Calculated properties

An O atom (bonded to 3 In and 1 Zn; 3.48 Å from the defect) at an O vacancy (charge +2; the missing O was bonded to 2 In and 2 Zn; nearest metals In at 2.2 Å, In at 2.3 Å, Zn at 2.4 Å, Zn at 2.8 Å and Zn at 3.0 Å) in In-Ga-Zn oxide (amorphous, 3:1:1 metal atomic ratio) was studied in r2SCAN meta-GGA (remark: not checked against measurements; a learned potential made the glass; without the cell's charged background, about 0.2 eV higher per unit of positive charge; with the core hole its sign may differ), where its O 1s XPS binding energy shift (initial-state approximation) referenced to the mean of all O sites in the defect-free film equals 0.20 eV and its initial-state contribution to the O 1s binding energy shift, referenced to the same atom with no defect present equals 0.29 eV. Within RPBE//rev-vdW-DF2, the reaction AlH2(N(CH3)3)* → AlH(N(CH3)3)* + H* on Al-terminated γ-TiAl(110) (remark: this method puts whole depositions too far uphill) is found to have a reaction energy with each species adsorbed separately of -0.17 eV. Within HSE06 on r²SCAN geometries, an O atom (bonded to 1 In, 1 Ga and 2 Zn; 3.46 Å from the defect) at an O vacancy holding one H (charge -1; as H on metal; the missing O was bonded to 1 In, 1 Ga and 1 Zn; nearest metals Zn at 1.5 Å, Ga at 1.9 Å, In at 2.2 Å, Zn at 2.7 Å and In at 3.1 Å) in amorphous InGaZnO4 with a low mass density of 5.24 g cm⁻³ (remark: such values missed their lab check; a learned potential made the glass; metals trap two of the electrons, and in HSE06 such forms are almost never as stable as charge +1) is found to have a C_Q(¹⁷O) of 3.00 MHz. gaseous Au(CNMe) (name: (methyl isocyanide)gold) was studied in ωB97M-V without VV10//ωB97X-D3(BJ) (remark: not checked against measurements), where its average static electronic dipole polarizability equals 11.8 Å³. A gallium interstitial (Ga_i) in GaP (ground-state configuration in each charge state) was studied in HSE06 hybrid DFT (remark: not checked against measurements), where its isotropic elastic dipole in charge state +2 with the Fermi level at the VBM (positive for lattice expansion) equals 12.3 eV. the gas-phase dissociative electron attachment e⁻ + AlMeF2 → AlF2⁻ + CH3 was studied in B2GP-PLYP-D3(BJ)//ωB97X-D3(BJ) (remark: not checked against measurements), where its 0 K thermochemical limit for the reaction equals 1.67 eV. An unsupported (0001) film with a thickness of 4.1 nm, made of Os (P6_3/mmc, no. 194) (19 monolayers, 300 K, transport along [11-20], projected onto atomic spheres) was studied in r2SCAN meta-GGA (remark: a lower magnetic state may have been missed), where its fraction of the ballistic conductance carried by layer 1 from the top equals 7.4 %, its fraction of the ballistic conductance carried by layer 2 from the top equals 4.7 %, its fraction of the ballistic conductance carried by layer 3 from the top equals 5.1 %, its fraction of the ballistic conductance carried by layer 4 from the top equals 5.1 %, its fraction of the ballistic conductance carried by layer 5 from the top equals 5.0 % and its fraction of the ballistic conductance carried by layer 6 from the top equals 4.9 %. Within rev-vdW-DF2//r²SCAN+rVV10, the etch step *Hf + *NH2 + HF(g) + NH3(g) → *Hf-F + NH3(g) + NH3(g) (HF turning NH2 into NH3, with NH3 as the proton's relay) on aminated monoclinic HfO2(001) surface carrying 3.8 μ-NH2 and 3.8 μ-OH groups per nm² (1.06 nm² supercell) (remark: not checked against measurements; a better way to the gas may need less; the surface is metastable, as it has a lower form) is found to have a total desorption energy of both volatile products of 1.47 eV. gaseous SiMe3(OH) (name: hydroxytrimethylsilane) was studied in binary-encounter-Bethe (BEB) theory on Hartree-Fock orbitals with an ωB97M-V threshold (remark: not checked against measurements), where its k_iz (Maxwellian, T_e = 2 eV) equals 1.9e-16 m³/s, its k_iz (Maxwellian, T_e = 3 eV) equals 1.8e-15 m³/s, its k_iz (Maxwellian, T_e = 5 eV) equals 1.4e-14 m³/s and its k_iz (Maxwellian, T_e = 10 eV) equals 8.4e-14 m³/s. the surface reaction RhCl(PF3)2(ads) + B(ads) → Rh(PF3)2(ads) + BCl(ads) on Rh(111) was studied in rev-vdW-DF2 (remark: this method puts whole depositions too far uphill), where its reaction energy with each species adsorbed separately equals -0.30 eV. Within transition-state theory on optB88-vdW//r²SCAN+rVV10, the reaction Ru(dmbd)(CO)2* + H2 → Ru(dmbd)(CO)(H2)* + CO on a-TiO2 surface terminated by OH (4.1 nm⁻²), with Ru(dmbd)(CO)2 chemisorbed through loss of CO from Ru(dmbd)(CO)3 (1.46 nm² periodic slab, gas held at 10 Pa) (remark: not checked against measurements; one patch of a glass that a learned potential made; the ligand could probably leave far faster unaided; with estimated vibrations) is found to have a log k (base 10, k in s⁻¹) for the surface reaction from the adsorbed state at 250 °C of -2.4. Within PBE0-D3(BJ)//ωB97X-D3(BJ), the gas-phase ion-pair formation e⁻ + C6H6 → Ph⁺ + H⁻ + e⁻ (parent molecule: benzene) (remark: not checked against measurements) is found to have a 0 K thermochemical limit for the reaction of 12.32 eV. Within PBEsol on r²SCAN geometries, Ca on Au's site at the top of the slip by 1/6[11-2] on (111) in Au (Fm-3m) (remark: not checked against measurements) is found to have an E_seg at the site nearest the fault plane, negative for binding of -0.068 eV. the ligand-loss step on Al/Sc-terminated Al3Sc(111) (Sc(CH3CH(CH2)CH3)Cl2* → ScCl2* + CH3CH(CH2)CH3*) was studied in harmonic transition-state theory on rev-vdW-DF2 (remark: this method missed its lab check on barriers; an earlier saddle may be higher), where its log10 of the forward rate coefficient in s⁻¹ at 200 °C equals 10.2, its log10 of the forward rate coefficient in s⁻¹ at 300 °C equals 10.5, its log10 of the forward rate coefficient in s⁻¹ at 400 °C equals 10.8 and its lg(k_rev/s⁻¹) at 300 °C, site-normalised, unit coverages equals 11.8. Within rev-vdW-DF2, the reaction Al(CH3CH(CH2)CH3)2(Cp)* → Al(CH3CH(CH2)CH3)(Cp)* + CH3CH(CH2)CH3* on Al-terminated RuAl(100) (remark: this method missed its lab check) is found to have a transition-state energy relative to the adsorbed reactant of 0.74 eV and a saddle-point energy with respect to the gaseous reactant of -1.10 eV. Within r²SCAN+rVV10, polar orthorhombic HfO2 (space group 29) with cation-site Al at 6.25% and compensating O vacancies on 1.56% of the O sublattice (in-plane lattice fixed to the polar phase's (001) plane at -2% biaxial strain, most stable orientation of this phase, one Hf30Al2O63 special quasirandom structure) (remark: not checked against measurements) is found to have a total energy difference with respect to the Pca2_1 ferroelectric film of -18.4 meV per formula unit. A Zn atom (neighbours O at 1.93, 1.98, 2.09 and 2.25 Å; nearest metal Zn at 2.87 Å; 1.9 Å from the defect) at an O vacancy (charge +1; the missing O was bonded to 1 In and 2 Zn; nearest metals Zn at 1.9 Å, In at 2.0 Å, Zn at 2.4 Å, Zn at 2.8 Å and In at 3.4 Å) in amorphous In-Ga-Zn oxide (In:Ga:Zn = 1:1:2) was studied in r2SCAN meta-GGA (remark: not checked against measurements; a learned potential made the glass; the isotropic part lacks core polarization; this form is never the stable one in HSE06), where its ⁶⁷Zn isotropic hf coupling equals 59.9 MHz, its smallest-magnitude principal value of the ⁶⁷Zn hyperfine tensor equals 52.5 MHz, its intermediate-magnitude principal value of the ⁶⁷Zn hyperfine tensor equals 57.4 MHz and its principal ⁶⁷Zn HFCC (largest in magnitude) equals 69.9 MHz. Within HSE06 at r²SCAN's lattice, C on Si's site next to a vacancy of Si in 4H-SiC (P63mc) (4H polytype, charge -1, Cs symmetry, local vibrational mode: the 3rd highest of 3, mostly of atoms other than the defect's C, in a phonon gap) (remark: its lab check passed, but had no case like this; the ground state's spin is unsure) is found to have a ν_harm of 686 cm-1. single Li atom on freestanding pristine monolayer 1T-TiS2 was studied in r²SCAN+rVV10 (remark: this method missed its lab check), where its −ΔE_ads at the most stable site, relative to the free atom equals 3.50 eV, its E_TS − E_free atom for penetration through the sheet equals -0.22 eV, its adsorption energy at the most stable site relative to bulk Li, negative if more stable than the bulk equals -1.88 eV and its E_f of the penetration transition state (μ_Li = bulk Li) equals 1.40 eV. Within scalar-relativistic MP2, the S–Cu pair (neutral atoms, isolated) (vs. E_cm, classical scattering on the repulsive part of V(r), lowest state found) (remark: not checked against measurements; less sure, as one determinant describes the pair poorly) is found to have a σ_MT(E = 3000 eV) of 0.443 Å². Within BEEF-vdW on rescaled rev-vdW-DF2 geometries, one arsenic atom incorporated on the niobium sublattice of NbSi2 at 4.1 Å below the silicon-terminated (10-12) face (remark: the same calculation in rev-vdW-DF2 missed its lab check on pure metals; metastable, as a structure with a displaced host atom lies lower) is found to have an E_subst for As replacing Nb, with μ(As) = E(AsH3, gas) − (3/2)E(H2, gas) and μ(Nb) = E(solid Nb) per atom of 3.65 eV. Within HISS, a-Ga-Zn-O (Ga:Zn = 1:1) containing an O_i defect (site forming a peroxide in charge state 0, one O bonded to Ga (1.91 Å) and Zn (2.00 Å), the other to Ga (1.89 Å) and Zn (2.32 Å), Fermi level at the CBM, relative to ½O2) (remark: a learned potential made the glass; not checked against measurements, and a related check on crystals missed; a single hole may be bound too weakly; one site in one model; a lower form of another sort isn't counted) is found to have an E_form, charge state -1 of -0.34 eV. AlN (wurtzite), Be content 16.7% and Ti content 16.7% of cation sites (relaxed lattice parameters and positions (zero stress), one Al32Be8Ti8N48 SQS, no configurational averaging) was studied in r²SCAN+rVV10, where its theoretical density equals 3.373 g/cm³, its effective polar phonon frequency normal to the c axis equals 615 cm-1 and its effective polar phonon frequency for E ∥ c equals 512 cm-1. the reaction Ir(C2H4)2* → Ir(C2H4)* + C2H4* on Ir(211) was studied in harmonic transition-state theory on r²SCAN+rVV10//rev-vdW-DF2 (remark: the same calculation in rev-vdW-DF2 missed its lab check on barriers), where its log10 of the forward rate coefficient in s⁻¹ at 200 °C equals 11.4, its log10 of the forward rate coefficient in s⁻¹ at 300 °C equals 11.7, its log10 of the forward rate coefficient in s⁻¹ at 400 °C equals 11.8 and its lg(k_rev/s⁻¹) at 300 °C, site-normalised, unit coverages equals 4.8. gaseous WCl2(OH)⁻ (triplet, anion of: dichloro(hydroxo)tungsten) was studied in ωB97M-V//ωB97X-D3(BJ) (remark: the singlet is spin-contaminated, so the true gap is probably about twice this; a ground state's spin is unsure), where its S–T gap E_singlet − E_triplet (without ZPVE) equals 0.36 eV. Si (Fd-3m) doped with 1.56 at.% substitutional Bi (7.7×10²⁰ cm⁻³) (neutral dopants on a regular lattice, r2SCAN cell of the dopant-free crystal, SOC off) was studied in LAK on r²SCAN geometries (remark: the same calculation in HSE06 missed its lab check), where its Fermi energy measured from the top of the valence band equals 1.275 eV. the gas-phase dissociative ionization e⁻ + TeBr2 → TeBr + Br⁺ + 2 e⁻ was studied in CCSD(T)//ωB97X-D3(BJ) (remark: not checked against measurements), where its 0 K thermochemical limit for the reaction equals 13.67 eV. Within HSE06 hybrid DFT, B on N's site in BN (F-43m) (in its lowest form at each charge) (remark: not checked against measurements) is found to have a defect relaxation volume in charge state -1 at E_F = E_VBM of 4.8 Å³, a relaxation volume ΔV_rel of the -1 charge state, Fermi energy at the conduction band edge of 4.2 Å³, a strain derivative of the defect formation energy, dE_f/dε, for biaxial tension in the (001) plane, q = -1, E_F at the VBM of -187 meV/%, a rate of change of the formation energy with uniaxial-stress tensile strain along [110], q = -1, Fermi energy at the valence band edge, lowest value over orientations of -119 meV/% and an upper limit over orientations of the formation energy vs. tensile strain slope, uniaxial stress along [110], charge -1, Fermi energy at the valence band edge of -70 meV/%. An O atom (bonded to 3 In; 1.87 Å from the defect) at interstitial H (charge -1; as a hydroxyl; nearest metals Ga at 2.3 Å, In at 2.4 Å, In at 2.6 Å, Zn at 2.7 Å and In at 2.7 Å) in amorphous In-Ga-Zn oxide (In:Ga:Zn = 4:1:1) was studied in r2SCAN meta-GGA (remark: not checked against measurements; a learned potential made the glass; metals trap two of the electrons, and in HSE06 such forms are almost never as stable as charge +1; without the cell's charged background, about 0.2 eV higher per unit of positive charge; with the core hole its sign may differ), where its O 1s XPS binding energy shift (initial-state approximation) referenced to the mean of all O sites in the defect-free film equals -0.07 eV and its initial-state contribution to the O 1s binding energy shift, referenced to the same atom with no defect present equals 0.05 eV. Within scalar-relativistic CCSD(T), the Ca–Cd pair (neutral atoms, isolated) (unrestricted formalism, lowest electronic state obtained) (remark: unlike r2SCAN's) is found to have a net unpaired electron count at an internuclear distance of 2.2 Å of 0.00 and a net unpaired electron count at an internuclear distance of 2.4 Å of 0.00. Aluminum-site chromium (Cr_Al) in AlAs was studied in DD-RSH-CAM (remark: less sure for a partly filled d or f shell; this method missed its lab check), where its (+1/0) level relative to the valence band maximum equals 0.23 eV, its (+1/0) level's depth below the conduction band minimum equals 2.01 eV, its (0/−1) level relative to the valence band maximum equals 0.86 eV and its (0/−1) level's depth below the conduction band minimum equals 1.37 eV. Within ωB97M-V/SMD//B3LYP-D4 with 12 explicit outer waters plus a DLPNO-CCSD(T) correction found without them, the reaction of [Ta(SO4)(OH)3(H2O)2] with HSO4⁻ and H⁺ in water to give [Ta(SO4)2(OH)(H2O)3] and H2O (ligand, in any protonation state: sulfate) (remark: not checked against measurements, and ωB97M-V/SMD's mean absolute error on binding constants is 1.8 log units) is found to have a log10(K_eq) at T = 25 °C of -1.1.